Simulation summary

We ran r2SCAN on CoPtCuAl5 (110) (No. 99) (4.0 Å thin film) and found that its surface energy per unit area is 1.49 J/m^2.
We ran PBEsol on Pt13Ni3 (No. 38) and found that its cell length a is 7.683 angstrom, its b-axis length is 7.696 angstrom and its unit-cell parameter c is 7.738 angstrom.
We ran HISS on BaRuIrGe2 (100) (No. 119) (4.3 Å thin film) and found that its work function φ is 4.15 eV.
When B at the C position (B(C)) in Nb3Al2C (No. 213) (1-in-4 replacement) is calculated with r2SCAN+D3(BJ)+SOC, the calculated occupied-unoccupied gap is 0.000 eV.
We ran PBEsol on a slab model of the (101) surface of Hf3Ru2Pd (~12 Å thick ({310} of the parent cubic lattice), outermost Ru replaced by Co) and found that its ⟨dNN⟩ is 2.673 angstrom, its vertical distance between the top and bottom atoms is 10.67 angstrom and its nearest-neighbour distance from a substitution site to the rest of the slab is 2.479 angstrom.
When Fe at the In position (Fe(In)) in IGZO (InGaZnO4) (No. 160) (1-in-4 replacement) is calculated with AM05, the calculated largest energy gap near the Fermi level is 0.612 eV and the calculated occupied-unoccupied gap is 0.612 eV. In the lab, undoped InGaZnO4 (R-3m) shows a band gap of 3.5 eV (single crystal).
When Ta2Ru3IrAl2 (P4mm) is calculated with PET-OMAD-S (machine-learned potential), the lowest q = 0 optical phonon frequency ν_opt (minus sign if imaginary) is 68.79 cm^-1.
When the (001) surface of Ta2TiO6 (P42/mnm) (4.4 Å film) is calculated with r2SCAN+rVV10, the ionization energy is 4.71 eV.
When a neutral vacant In site (Va(In)) (next to 3 N and 1 P) in In4Al2N3P3 (No. 8) (36-site supercell, all Δμ = 0 relative to the elemental phases) is calculated with SG4 (remark: doubtful: it includes the strain energy of another functional's geometry), the energy of formation is 2.74 eV.
When NbFeCo4 (No. 216) is calculated with LDA, the N(E) within ~0.4 eV of EF is 1.362 states/eV per atom, the spin polarisation near the Fermi level is -53.36 % and the largest single-site spin moment (m_max) is 2.538 Bohr magnetons.
When the (110) surface of YZr2Zn (P4mm) (9.3 Å film) is calculated with BEEF-vdW, the work function φ is 3.57 eV.
We ran r2SCAN+SOC on Cd substituting for Sn (5-fold site) in Ca2Pt4AuSn3 (C222) (1 in 9) and found that its N(E) within ~0.4 eV of EF is 0.399 states/eV per atom.
When K2OsO2Cl4 (101) (No. 139) (21.7 Å thin film) is calculated with PBEsol, the electron affinity is 4.38 eV.
We ran HSE06 on a neutral H interstitial defect (H(i)) in RbAuS2O8 (No. 2) (36-atom host supercell) and found that its maximum atomic displacement in the host lattice is 0.332 angstrom.
We ran PBEsol on Ca9In4 (101) (No. 87) (4.9 Å thin film) and found that its work function φ is 2.68 eV.
We ran PBEsol on Si at the C position (Si(C)) (next to 6 Zr) in HfZr3C2 (No. 164) (1-in-12 replacement) (remark: doubtful: the average over energy may be far from the value at the Fermi level itself, and can even change the other way) and found that its N(E) within ~0.4 eV of EF is 0.812 states/eV per atom.
When Bi at the Ru position (Bi(Ru)) in RuSn2 (No. 140) (1-in-8 replacement) is calculated with PBEsol, the N(E) within ~0.4 eV of EF is 0.526 states/eV per atom.
When BaY2S3 (No. 12) is calculated with PBEsol, the N(E) within ~0.4 eV of EF is 0.367 states/eV per atom.
When Ta at the Hf position (Ta(Hf)) (site 2 of 3) in Hf3TiIn (No. 63) (dopant: Ta, 8.33%) is calculated with r2SCAN, the N(E) within ~0.4 eV of EF is 0.900 states/eV per atom.
We ran PBEsol on neutral Al on the W site (Al(W)) in W2Al5 (No. 127) (42-atom cell, W-rich growth conditions) (remark: doubtful) and found that its energy of formation is 0.12 eV.
When Au at the Co position (Au(Co)) in FeCoHfSi2 (No. 119) (1-in-5 replacement) is calculated with HSE06 (remark: doubtful: it includes the strain energy of another functional's geometry), the ΔE_sub is 1.30 eV.
When Sb2CrS6 (No. 12) is calculated with r2SCAN+rVV10, the magnetic moment per atom is 0.27 Bohr magnetons per atom.
When the (10-11) surface of 4H-Ag (P63/mmc) (11.4 Å film) is calculated with rVV10, the work function φ is 4.67 eV. Experimentally, Ag (phase not stated) has a work function of 4.64 eV (one particular crystal face).
When a neutral Al vacancy (next to 8 Al and 4 Cu) in CuAl7 (P1) (32-atom cell) is calculated with TM, the N(E) within ~0.4 eV of EF is 0.356 states/eV per atom.
When BaRuZnP (100) (No. 129) (5.9 Å thin film) is calculated with BEEF-vdW, the calculated energy band gap is 0.00 eV.
When F substituting for O (6-fold site) in La2O3 (C2/m) (under -1% of biaxial strain in the (11-20) plane, 1 in 18) is calculated with PBEsol, the ΔE_sub is 0.70 eV.
When Au at the Zn position (Au(Zn)) (site 2 of 3) in La2Zn4Al3Si (No. 21) (1-in-12 replacement) is calculated with PBEsol, the N(E) within ~0.4 eV of EF is 0.302 states/eV per atom.
When Cd at the Al position (Cd(Al)) (next to 6 Al and 8 Ru) in Ru3PtAl4 (No. 47) (1-in-16 replacement) is calculated with r2SCAN, the N(E) within ~0.4 eV of EF is 0.540 states/eV per atom.
When Zr7TaC4 (No. 156) is calculated with HSEsol, the atomic volume is 16.4 Å³/atom.
When a neutral vanadium self-interstitial in Mo3VTe8 (No. 25) (24-site supercell, all Δμ = 0 relative to the elemental phases) is calculated with MACE-MPA-0 (machine-learned potential) (remark: doubtful: it includes the strain energy of another functional's geometry), the energy of formation is 0.78 eV.
When ZrRuIn (No. 63) is calculated with r2SCAN+SOC, the calculated energy band gap is 0.00 eV.
When Ge substituting for In (site 2 of 6) in In6NP3As2 (Pm) (1 in 12) is calculated with LDA, the calculated occupied-unoccupied gap is 0.000 eV.